First-principles data

r2SCAN predicts that ScB2 on In2AsP(110) has an energy per unit interface area of 0.69 J m⁻².
r²SCAN+rVV10 with HSE06 band edges gives hexagonal InGaO3(11-20)/pyrite-type PtAs2(100) a valence band offset Ev(InGaO3) − Ev(PtAs2) of -2.64 eV and a conduction band offset Ec(InGaO3) − Ec(PtAs2) of -0.06 eV.
r²SCAN+rVV10 predicts that cubic antiperovskite Ca3PN(110) with a tetragonal Ag2BaGeS4(001) overlayer has a separation work of 0.96 J m⁻², a shortest film–substrate distance of 2.12 Å and an interface dipole potential step ΔV of 1.73 eV.
HSE06 + spin-orbit coupling gives a Cd0.5Mg0.5Se0.375Te0.625/MgS1−xTex (x = 0.5625) heterostructure on a (001) CdSe0.6875Te0.3125 substrate a conduction band offset Ec(MgS0.4375Te0.5625) − Ec(Cd0.5Mg0.5Se0.375Te0.625) of 0.584 eV, a valence band offset Ev(Cd0.5Mg0.5Se0.375Te0.625) − Ev(MgS0.4375Te0.5625) of 0.337 eV, a calculated bandgap of Cd0.5Mg0.5Se0.375Te0.625 of 1.917 eV and a calculated bandgap of MgS0.4375Te0.5625 of 2.838 eV.